With r2SCAN+rVV10 with HSE06 band edges, we obtain for B6P(01-12)/hexagonal MoTe2(0001), fit 2 a valence offset (film less substrate) of -1.56 eV and a conduction offset (film less substrate) of 0.431 eV.